Calculated properties

formula, space group, system, functional, remark, result
HfO2 (hafnia), Pca21, "Mg-on-Hf substitution (Mg_Hf), charge -1, spin 1/2, about C1 symmetry, nucleus: O with 3 Hf at 2.05 to 2.14 Å, 2.83 Å from the atom with the most spin", r2SCAN on HSE06 geometries, this charge is never the stable one; the electron may be partly the host's own; in a test radical the isotropic part was over 25% off the all-electron value, isotropic ¹⁷O hyperfine coupling a -3.61 MHz; axial ¹⁷O hyperfine coupling b (A∥ = a + 2b) -3.57 MHz
monoclinic ZrO2, P21/c, "Pd on Zr's site, charge -3, spin 1/2, about C1 symmetry, nucleus: O with 2 Zr at 1.95 to 2.06 Å and 1 Pd at 2.09 Å, 2.09 Å from the atom with the most spin", DD-PBE0 on HSE06 geometries, -, isotropic ¹⁷O hyperfine coupling a -45.7 MHz; axial ¹⁷O hyperfine coupling b (A∥ = a + 2b) -6.22 MHz; quadrupole coupling eQVzz/h of ¹⁷O -1.74 MHz; net spin on the atom (in its Voronoi cell) 0.041 electrons